* ordered Mg₀.₇₅Zn₀.₂₅O (No. 8), Li_Mg: the study of a defect in DD-RSH-CAM (with r2SCAN's lattice and size correction) defect's donor level by DD-RSH-CAM, below the conduction-band bottom 4.78 eV, defect's acceptor level by DD-RSH-CAM, above the valence-band top 2.66 eV, defect's deepest level by DD-RSH-CAM, from the nearer band edge 2.66 eV
* Sc11Nb3O24 (P1), Zr on Nb's site: the study of a defect in DD-RSH-CAM (with r2SCAN's lattice and size correction) defect's donor level by DD-RSH-CAM, below the conduction-band bottom 4.34 eV, defect's acceptor level by DD-RSH-CAM, above the valence-band top 1.64 eV, defect's deepest level by DD-RSH-CAM, from the nearer band edge 1.64 eV
* monoclinic As₂Se₃, Cuᵢ: the study of a defect in DD-RSH-CAM (with r2SCAN+rVV10's lattice and size correction) defect's donor level by DD-RSH-CAM, below the conduction-band bottom 0.36 eV, defect's acceptor level by DD-RSH-CAM, above the valence-band top 1.89 eV, defect's deepest level by DD-RSH-CAM, from the nearer band edge 0.36 eV
* Bi₃InO₆ (No. 148), Liᵢ: the study of a defect in DD-RSH-CAM (with r2SCAN's lattice and size correction) defect's donor level by DD-RSH-CAM, below the conduction-band bottom 0.77 eV, defect's acceptor level by DD-RSH-CAM, above the valence-band top 3.42 eV, defect's deepest level by DD-RSH-CAM, from the nearer band edge 0.77 eV
* Cd₄Cl₆O₁₃Te₆ (No. 2), Cdᵢ: the study of a defect in DD-RSH-CAM (with r2SCAN+rVV10's lattice and size correction) defect's donor level by DD-RSH-CAM, below the conduction-band bottom 2.15 eV, defect's deepest level by DD-RSH-CAM, from the nearer band edge 2.15 eV
* In₂Se₄Te (No. 87), Ru_Te: the study of a defect in DD-RSH-CAM (with r2SCAN+rVV10's lattice and size correction) defect's donor level by DD-RSH-CAM, below the conduction-band bottom 1.84 eV, defect's acceptor level by DD-RSH-CAM, above the valence-band top 1.82 eV, defect's deepest level by DD-RSH-CAM, from the nearer band edge 0.42 eV
* F₈Sn₃ (No. 14), Mgᵢ: the study of a defect in DD-RSH-CAM (with r2SCAN+rVV10's lattice and size correction) defect's donor level by DD-RSH-CAM, below the conduction-band bottom 3.00 eV, defect's deepest level by DD-RSH-CAM, from the nearer band edge 3.00 eV
* ordered Ge₀.₂₅Si₀.₇₅ (No. 115), Geᵢ: the study of a defect in DD-RSH-CAM (with r2SCAN's lattice and size correction) defect's donor level by DD-RSH-CAM, below the conduction-band bottom 0.32 eV, defect's deepest level by DD-RSH-CAM, from the nearer band edge 0.32 eV
* Sr3GeO (Pnma), Ge vacancy: a hydrogen-like model (on r2SCAN+rVV10's band mass) (remark: a hydrogen-like estimate) defect's donor level by DD-RSH-CAM, below the conduction-band bottom 0.00 eV, defect's deepest level by DD-RSH-CAM, from the nearer band edge 0.02 eV
* As₄Ga₂SiZn (No. 121), Clᵢ: the study of a defect in DD-RSH-CAM (with r2SCAN's lattice and size correction) defect's donor level by DD-RSH-CAM, below the conduction-band bottom 0.67 eV, defect's acceptor level by DD-RSH-CAM, above the valence-band top 1.16 eV, defect's deepest level by DD-RSH-CAM, from the nearer band edge 0.67 eV
* ordered W₀.₅Mo₀.₅O₃ (No. 38), Ta_W: the study of a defect in DD-RSH-CAM (with r2SCAN's lattice and size correction) defect's donor level by DD-RSH-CAM, below the conduction-band bottom 1.87 eV, defect's acceptor level by DD-RSH-CAM, above the valence-band top 2.02 eV, defect's deepest level by DD-RSH-CAM, from the nearer band edge 1.87 eV
* F₂NP (No. 36), Ge_P: the study of a defect in DD-RSH-CAM (with r2SCAN+rVV10's lattice and size correction) defect's donor level by DD-RSH-CAM, below the conduction-band bottom 9.43 eV, defect's acceptor level by DD-RSH-CAM, above the valence-band top 3.54 eV, defect's deepest level by DD-RSH-CAM, from the nearer band edge 3.54 eV
* As₄HgMgSn₂ (No. 82), Hg_As: a hydrogen-like model (on r2SCAN+rVV10's band mass) (remark: a hydrogen-like estimate) defect's donor level by DD-RSH-CAM, below the conduction-band bottom 0.00 eV
* rock salt MgS (No. 225), Ag_Mg: the study of a defect in DD-RSH-CAM (with r2SCAN's lattice and size correction) defect's donor level by DD-RSH-CAM, below the conduction-band bottom 3.77 eV, defect's acceptor level by DD-RSH-CAM, above the valence-band top 1.05 eV, defect's deepest level by DD-RSH-CAM, from the nearer band edge 1.05 eV
* orthorhombic SiS2 (Ibam), interstitial H: the study of a defect in DD-RSH-CAM (with r2SCAN+rVV10's lattice and size correction) defect's donor level by DD-RSH-CAM, below the conduction-band bottom 2.14 eV, defect's acceptor level by DD-RSH-CAM, above the valence-band top 2.92 eV, defect's deepest level by DD-RSH-CAM, from the nearer band edge 2.14 eV, formation energy of interstitial H⁺ at the valence-band top, from H2 gas, by DD-RSH-CAM -0.51 eV
* PdSe (No. 135), Cᵢ: the study of a defect in DD-RSH-CAM (with r2SCAN's lattice and size correction) defect's donor level by DD-RSH-CAM, below the conduction-band bottom 0.32 eV, defect's deepest level by DD-RSH-CAM, from the nearer band edge 0.32 eV